Simulation summary

[r²SCAN] polar Pca2₁ Hf0.5Zr0.5O2 containing Lu on 6.25% of cation sites together with compensating O-site vacancies on 1.56% of O sites, epitaxially strained to the (001) plane of the polar phase at -2% biaxial strain, in its own lowest-energy orientation, single Hf15Zr15Lu2O63 SQS (remark: not checked against measurements): shortest edge of the pseudocubic cell = 4.960 Å, middle edge of the pseudocubic cell = 5.166 Å, longest edge of the pseudocubic cell = 5.294 Å